Calculations on MoO2Br2 adsorbed on Si-terminated Mo3Si(110) precovered with 5.9 I per nm² (1.35 nm² cell) with optB88-vdW//rev-vdW-DF2 (remark: the same calculation in rev-vdW-DF2 missed its lab check on clean surfaces; the layer rearranges into a higher form than its reference, and a lower one may exist) yield an adsorption energy (negative if bound) of -0.65 eV. With r²SCAN ΔSCF on r²SCAN+rVV10 geometries, we obtain for an Al atom (in C2H6Al; bonded to 2 C, and to 2 O of the surface) of the adsorbed product of the step O-H* + AlMe3 → O-AlMe2* + CH4 on GaN(0001) with its top Ga layer fully capped by OH and H₂O in a 3:1 ratio (coverage 0.95 per nm²) (remark: its lab check passed, but had no case like this; the slab has an unscreened polarization field; the surface is metastable, as it has a lower form; the slab's own field lowers the top's lines by roughly 0.2 eV against the substrate's; its calibration, in a metal, may not carry over; the product may have lower forms) a core-level Al 2p3/2 binding energy (from the vacuum level of the adsorbate-free surface, calibrated to one measured line) of 78.27 eV. Calculations on a C atom (bonded to H and 2 C; one of 4 alike) of intact adsorbed ZrCp(NMe2)3 on bare β-Si₃N₄ (0001) surface (coverage 0.67 per nm²) with r²SCAN ΔSCF on r²SCAN+rVV10 geometries (remark: not checked against measurements; the surface is metastable, as it has a lower form; partly dissociated, with a bond stretched by over 18%) yield a core-level C 1s binding-energy shift (relative to C bonded to H, 2 C and Zr in gaseous ZrCp(NMe2)3) of -0.80 eV, an initial-state part of the C 1s shift (relative to C bonded to H, 2 C and Zr in gaseous ZrCp(NMe2)3) of 0.06 eV and a final-state (screening) part of the C 1s shift (relative to C bonded to H, 2 C and Zr in gaseous ZrCp(NMe2)3) of -0.86 eV. Calculations on the reactant complex of the gas-phase abstraction Co(tmeda)Cl2 + NH2 → Co(CH3N(CH3)CH2CHN(CH3)CH3)Cl2 + NH3 (triplet; tmeda: tetramethylethylenediamine) with ωB97M-V//ωB97X-D3(BJ) (remark: not checked against measurements; spin-contaminated) yield an enthalpy at 298 K relative to the separated reactants of -25.5 kJ/mol. With rev-vdW-DF2, we obtain for the band of the symmetric Rh-C stretch of C bonded to O and three Rh (mixed with the motion of the slab's own bonds; one mode per cell) at the reacting site after the step Ni(CO)4 → Ni(CO)3* + CO* on uncovered (111) face of rhodium (1.0 nm² cell) (remark: such values missed their lab check in r2SCAN+rVV10; the product may have lower forms) a harmonic wavenumber of 376 cm-1. Calculations on aqueous Sn-O scission with HF₂⁻ as the etching species (Sn(OH)₂F-OSn(OH)₃ cluster for SnO₂) (3 further explicit waters, etchant at 1 mol/L, a path on which the metal first binds the new group) with ωB97M-V/SMD//B3LYP-D4 (remark: this method missed its lab check; includes the metal's uptake of water; the metal may hold too few waters; forms with a further bridge, which can be much lower, were left out) yield a Gibbs energy of the product complex relative to the separated reactants (25 °C) of -153.6 kJ/mol. With PBE0-D3(BJ) on r²SCAN+rVV10 geometries, we obtain for the reaction Si-O + H2S → Si-SH + H-O of one molecule with one Si-O bond in amorphous phase of Si₂N₂O (at one 1.61 Å bond picked as typical, with the attacked Si bonded to 1 O and 3 N, and the leaving O to 2 Si at an angle of 163° to the bond) (remark: barely checked against measurements; a learned potential made the glass; other bonds change too; probably about 0.2 eV too low, to judge by coupled cluster on molecules; the highest of 2 saddles; a higher saddle may lie on the way) a transition-state energy (relative to the free gas and the empty glass) of 3.14 eV. Calculations on a shorted capacitor of polar (Pca21) Hf0.5Zr0.5O2 (001) between O-ended IrO2(100) electrodes (8 cation planes thick, ordered alloy, rutile IrO2 strained to fit the film, abrupt single-domain model, polarization counted from cubic fluorite, with 1/2 O added and 1/2 H added for each outermost cation at its top interface) with spin-polarized r²SCAN+rVV10 on geometries relaxed without spin (remark: not checked against measurements) yield an energy difference between the polarities (polarized up minus down) of -0.86 J/m². Calculations on Sb/Co(0001) (single adatom) (unreacted with the surface) with r²SCAN+rVV10 (remark: this method missed its lab check) yield a binding energy against the free atom (positive if bound) of 3.98 eV. With r²SCAN+rVV10, we obtain for a surface Ti atom (bonded to 5 N, and to Cl of the adsorbate; 0.1 Å above the adsorbate-free surface's top heavy atom) beside the adsorbed product of the step TiCl4 → TiCl3* + Cl* on clean TiN(100) surface (coverage 0.86 per nm²) (remark: not fully relaxed in its magnetic state; the product may have lower forms) a shortest bond length Ti-N of 2.06 Å, a longest bond length Ti-N of 2.22 Å and a bond length Ti-Cl (to the adsorbate) of 2.33 Å. Calculations on the reaction Al(CH3)2Cl* → Al(CH3)Cl* + CH3* on Al-terminated RuAl(100) precovered with 1.9 tmm per nm² (1.07 nm² cell, tmm: trimethylenemethane) with optB88-vdW//rev-vdW-DF2 (remark: the same calculation in rev-vdW-DF2 missed its lab check on clean surfaces' barriers; the barrier may be too high, as the path starts above the reactants' lowest state; no saddle, and the path may rise further) yield an energy of the proposed path's top above the adsorbed reactant of 0.98 eV and an energy of the proposed path's top relative to the gas-phase reactant of -0.86 eV. Calculations on Ag on Ga's site in beta-Ga2O3 in C2/m (charge 0, spin 1, on the Ga site with 6 O at a mean 2.00 Å, about Cs symmetry, nucleus: Ga with 4 O at 1.83 to 1.86 Å, 3.36 Å from the atom with the most spin, mean of 2 alike) with DD-PBE0 on HSE06 geometries yield a quadrupole coupling eQVzz/h of ⁶⁹Ga of 13.0 MHz and a net spin on the atom (in its Voronoi cell) of 0.001 electrons. Calculations on a Ga atom (bonded to 4 O; 3.34 Å from the defect) at interstitial H (charge +1; as a hydroxyl; nearest metals Ga at 2.4 Å, Ga at 2.4 Å, Ga at 2.6 Å, Ga at 2.9 Å and Ga at 2.9 Å) in amorphous Ga-Zn oxide (Ga:Zn = 2:1) with HSE06 on r²SCAN geometries (remark: such values missed their lab check; a learned potential made the glass; includes a lasting rearrangement of the glass) yield a quadrupole coupling C_Q of ⁷¹Ga of -18.4 MHz. With HSE06 ΔSCF on r²SCAN geometries, we obtain for the nitrogen-sulfur pair (N_P–S_P) in ZB InP (charge +1, atom: In with 1 N at 2.22 Å, 2 P at 2.56 Å and 1 S at 2.70 Å, 2.2 Å from the defect) (remark: such values missed their lab check, which had only other elements; one k-point can split like atoms by about 0.3 eV) a core-level In 3d binding-energy shift (relative to the perfect crystal) of 0.74 eV. Calculations on hexagonal AlN (P63mc) with B substituting for 2.78% of the Al atoms (1.3×10²¹ cm⁻³) (periodic array of neutral dopants, at the undoped r2SCAN lattice, no spin-orbit coupling) with r2SCAN (remark: not checked against measurements) yield a number of free carriers per dopant in the host's bands of 0.00. Calculations on the reaction Al-O + NH3 → Al-NH2 + H-O of one molecule with one Al-O bond in amorphous phase of LaAlO₃ (at one 1.78 Å bond picked for a low transition state, with the attacked Al bonded to 4 O, and the leaving O to 2 Al and 2 La at angles of 99°, 109° and 136° to the bond) with rev-vdW-DF2 on r²SCAN+rVV10 geometries (remark: not checked against measurements; a learned potential made the glass; other bonds change too; the search is unsure in glasses with a metal; includes a lasting rearrangement of the glass) yield an energy of the molecule beside the bond before it reacts (relative to the free gas and the empty glass) of 0.33 eV. Calculations on an O atom (bonded to 2 In and 1 Ga; 3.20 Å from the defect) at interstitial H (charge -1; as a hydroxyl; nearest metals In at 2.6 Å, In at 2.6 Å, In at 2.8 Å, In at 2.9 Å and In at 3.3 Å) in indium gallium oxide (amorphous, 2 In per 1 Ga) with HSE06 on r²SCAN geometries (remark: such values missed their lab check; a learned potential made the glass; metals trap two of the electrons, and in HSE06 such forms are almost never as stable as charge +1) yield a quadrupole coupling C_Q of ¹⁷O of 6.10 MHz. With r2SCAN, we obtain for an N dangling bond (backed by three Ga) with added F near the interface of HfO2 on GaN(0001) (1.2 Å into the GaN from interface 2, the N face, (000-1), of GaN against HfO2) (remark: one site in one model; the site was built around H, so may be tight; a lower structure may be missing; the passivant doesn't stay bonded at the defect; the defect moves or rebonds away from this site; not checked against measurements) a binding energy (positive if bound) relative to interstitial F 5.1 Å into the GaN (Fermi level at the VBM of GaN) of 2.96 eV. Calculations on copper at the silicon position in Si₂CN₄ in No. 41 with r²SCAN with HSE06 band edges (remark: less sure for a partly filled d or f shell; the host's gap may be too narrow; this method missed its lab check) yield a transition level above valence band (+2/+1) of 0.75 eV, a transition level below conduction band (+2/+1) of 5.02 eV, a transition level above valence band (+1/0) of 1.06 eV, a transition level below conduction band (+1/0) of 4.71 eV, a transition level above valence band (0/-1) of 1.33 eV and a transition level below conduction band (0/-1) of 4.44 eV. With DD-RSH-CAM, we obtain for iridium at the zinc position in zincblende ZnS (remark: spin-orbit coupling matters here, and is left out; less sure for a partly filled d or f shell; a charge may not be stable) a transition level above valence band (-1/-2) of 4.07 eV and a transition level below conduction band (-1/-2) of 0.02 eV. With r2SCAN, we obtain for an O atom (bonded to 1 In and 2 Ga at 1.83 to 2.31 Å) in amorphous In-Ga oxide (In:Ga = 1:1) (defect-free, quenched sample 8) (remark: such values missed their lab check; a learned potential made the glass) a quadrupole coupling C_Q of ¹⁷O of 4.05 MHz and a field-gradient asymmetry η of 0.39. With r²SCAN+rVV10, we obtain for one H2 molecule in amorphous phase of As₂Se₃ (at one cell's bottleneck, centred 2.39 Å from the nearest atom of the undisturbed glass, closest contact H to Se 2.46 Å, at the transition state) (remark: a learned potential made the glass; a lower path may be missing; the top is approximate, as no saddle converged) a harmonic wavenumber of the guest with the glass held still (highest mode) of 4260 cm-1, a harmonic wavenumber of the guest with the glass held still (2nd highest mode) of 550 cm-1, a harmonic wavenumber of the guest with the glass held still (3rd highest mode) of 480 cm-1, a harmonic wavenumber of the guest with the glass held still (4th highest mode) of 310 cm-1 and a harmonic wavenumber of the guest with the glass held still (5th highest mode) of 240 cm-1. Calculations on Na on W's site in amorphous W64B20N16 (mean over sites) with PBEsol on r²SCAN geometries (remark: not checked against measurements; a learned potential made the glass; only 2 sites gave a value; sites were chosen for an easy hop of the host's atom) yield a binding energy to a neighbouring W vacancy (positive if they attract) of 0.76 eV. Calculations on the WF₆/IrO₂(110) adsorption system with a bare substrate (coverage 0.83 per nm², intact) with r²SCAN+rVV10 (remark: partly dissociated, with a bond stretched by over 18%; the thin slab distorts) yield a deformation energy of the surface of 0.40 eV, a deformation energy of the adsorbate of 3.76 eV, an interaction energy of the deformed adsorbate and surface of -6.09 eV and a nonlocal dispersion term of the adsorption energy of -0.48 eV. Calculations on diffusion of the Ir vacancy along the Σ5 (310)[001] symmetric tilt grain boundary in CsCl-type IrAl with PBEsol (remark: not checked against measurements) yield a migration barrier in the easiest direction minus the bulk's, plus the segregation energy of -1.19 eV. With optB88-vdW on rev-vdW-DF2 geometries, we obtain for an ordered monolayer of the carboxylic acid C7HF5O2 (R-COOH → RCOO* + ½ H2, R = pentafluorophenyl) on clean W(110) single-crystal surface (remark: not checked against measurements; a small difference, which magnifies errors; at one density or more, a carboxylate has bent over, and binds through its carbon too) a reaction energy per added molecule (on going from 2.83 to 3.54 per nm², negative if favourable) of -3.5 eV and a reaction energy per added molecule (on going from 3.54 to 4.04 per nm², negative if favourable) of -3.3 eV. With HSE06-D3(BJ) on r²SCAN+rVV10 geometries, we obtain for one Si atom on free-standing graphene with a six-atom hole (one ring) (remark: barely checked against measurements) a binding energy (at its deepest site, against the free atom, positive if bound) of 7.22 eV and an energy relative to an adatom on the pristine sheet (at its deepest site) of -6.68 eV. With r2SCAN, we obtain for C at a vacancy trap on the Hf sublattice of HfN in No. 225 (remark: not checked against measurements) a log10 of the vacancies per host atom needed to trap half of the C (100 °C) of -8.7, a log10 of the vacancies per host atom needed to trap half of the C (400 °C) of -4.7 and a log10 of the vacancies per host atom needed to trap half of the C (800 °C) of -2.9. With r²SCAN+rVV10, we obtain for a single Co adatom on Cu(100) covered by one pseudomorphic Pd layer (remark: the adatom is partly embedded, or the surface buckles under it; probably depends on the cell's size; the added element's arrangement is assumed) an energy change on exchange with a surface atom of -0.147 eV. Calculations on a bilayer of HfSSe (S-Hf-Se from the bottom) in AbC AcB stacking (sites lettered from the bottom, anions in capitals) with HSE06 on r²SCAN+rVV10 geometries (remark: not checked against measurements) yield a calculated band gap of 1.48 eV. With PBEsol ΔSCF on r²SCAN geometries, we obtain for Re on Mo's site next to a vacancy of Mo in 2H-MoS2 in P63/mmc (2H polytype, at the measured lattice, charge -1, atom: S with 2 Mo at 2.34 to 2.38 Å, 2.5 Å from the defect) (remark: such values missed their lab check, which had only other elements) a core-level S 2p binding-energy shift (relative to the perfect crystal) of -1.46 eV. With r2SCAN, we obtain for an O atom (bonded to 1 In and 2 Ga; to 2 In and 2 Ga without the defect; 3.12 Å from the defect) at an O vacancy (charge +2; the missing O was bonded to 1 In, 1 Ga and 1 Zn; nearest metals Zn at 2.4 Å, Ga at 2.8 Å, In at 2.9 Å, Ga at 3.1 Å and Ga at 3.2 Å) in amorphous InGaZnO_x (In/Ga/Zn molar ratio 1/2/1) (remark: such values missed their lab check; a learned potential made the glass; the sign means little, as η is near 1) a quadrupole coupling C_Q of ¹⁷O of -2.80 MHz and a field-gradient asymmetry η of 0.97.